DFT results

compound, symmetry, method, K_0 [GPa]
Ca4PoTe3, Pm-3m, GAM, 31
NaLiMnBr2Cl2, Pm, HSE06, 19
La6C2BiSb, Fm-3m, SOGGA, 69
RbZnP, P-6m2, PBEsol, 40